Simulation summary

HSE gives CsZnInF6 in P312 (remark: doubtful: it includes the strain energy of another functional's geometry) an energy of formation of -2.69 eV/atom.
PET-OMat-S (machine-learned potential) gives Pt3Ta4 in P6/mmm an energy of formation of -0.51 eV/atom.
SCAN predicts that Al3Au4GaMg4 in P-43m (remark: doubtful: it includes the strain energy of another functional's geometry) has an energy of formation of -0.65 eV/atom.
mBEEF gives YScSi in P4/nmm an energy of formation of -0.70 eV/atom.